DFT results

crystal & symmetry & system & functional & remark & result \\
\hline
Zr3PtNiZnAl3 & P-6 & - & MS2 & - & electronic DOS in a window of about ±0.2 eV centered on the Fermi energy 0.424 states/eV per atom \\
Ti5Ta & P-62m & +1.2% uniaxial strain along [0001] & HSE12s & - & electronic DOS in a window of about ±0.2 eV centered on the Fermi energy 1.027 states/eV per atom; strain energy per atom 1.933 meV atom⁻¹; σ$_{uniaxial}$ (tensile > 0) 2.918 GPa \\
NiCoGe & I4mm & - & RPA@PBEsol & doubtful: it includes the strain energy of another functional's geometry & formation energy from the elements 0.02 eV/atom \\
InGaMgO$_{4}$ & #160 & - & revTPSS & - & calculated minimum direct band gap 2.189 eV \\
MoTa$_{2}$Nb$_{4}$ & #12 & under 9 GPa pressure & r²SCAN & - & average volume per atom 16.9 Å³ per atom \\
Ba$_{3}$NaMg$_{4}$ & #123 & - & PET-MAD-S 1.6 (machine-learned potential) & - & B$_{0}$ 16 GPa \\
Sc$_{5}$HfN$_{5}$ & #12 & under 3 GPa pressure & r²SCAN & - & electronic DOS in a window of about ±0.4 eV centered on the Fermi energy 0.274 states/eV per atom \\
Cd3SbBr3 & Pm-3m & -3.6% biaxial strain in the (111) plane & SCAN & - & reflectivity R(λ = 589 nm) 26.11 %; n at 589 nm 2.792; k (589 nm) 0.858; n at 193 nm 1.457; k (193 nm) 1.263 \\